{"formula": "ZnBe2S3", "sg": "I-4m2", "xc": "HSE", "magnetic moment [μB per atom]": 0.00}
{"formula": "CdZnSbAs", "sg": "P2_12_12_1", "xc": "r²SCAN", "magnetic moment [μB per atom]": 0.00}